Simulation summary

B3LYP-D4/C-PCM with no outer waters gives the dication [Ru(C6H12NO4)(H2O)2]²⁺ in water (octahedral, doublet, ligand bound by 2 alcohol OH, 1 amine N and 1 carboxyl O, protonated at coordinated alcohol O ×2; ligand, in any protonation state: bicinate) a distance from the Ru center to the coordinated carboxyl oxygen of 1.970 Å, a bond length from Ru to the ligand's alcohol OH of 2.043 Å, a bond length d(Ru–N) to the amine donor of 2.068 Å, a distance from Ru to the nearest coordinated water oxygen of 2.116 Å and a longest Ru–OH2 bond length of 2.146 Å.